DFT results

We ran r²SCAN+U on Ni2Al2Ge2O9 (space group P-3c1) and found that its bulk modulus is 238 GPa.
We ran DFT (r2SCAN) on Sr2Tl (space group P-62m) and found that its formation energy is -0.39 eV/atom.
When CrMoO3 (space group R3c) is calculated with r²SCAN+U, the net magnetic moment is 0.00 μB/atom.
When Rb2SnCl2F2 (space group Pnma) is calculated with r²SCAN+rVV10, the density is 3.57 g/cm³ and the cohesive energy is 3.72 eV/atom.
When Co3RhSi8 (space group Pm-3m) is calculated with DFT (r2SCAN), the net magnetic moment is 0.00 μB/atom.
We ran DFT (r2SCAN) on the (100) facet of PbNb2O6 (lead metaniobate) (space group Pbcn) and found that its ionization energy is 5.11 eV.
When CuPtCl4 (space group Pbam) is calculated with r²SCAN+rVV10, the bulk modulus is 22 GPa.
When Ra2CaWO6 (space group Fm-3m) is calculated with r²SCAN+U, the volume is 15.4 Å³/atom.